supported Ru_5 cluster on bare RuAl(110), unreacted with the surface by r2SCAN+rVV10 (remark: this method missed its lab check; the slab's magnetism may be an artefact) => energy of the heaped or upright form less the flat-lying form 0.92 eV
Rh ad-cluster of 5 atoms on Cu(111), unreacted with the surface by DFT (PBEsol) (remark: the same calculation in r2SCAN+rVV10 missed its lab check; the program warned about an electronic state) => energy of the heaped or upright form less the flat-lying form 0.62 eV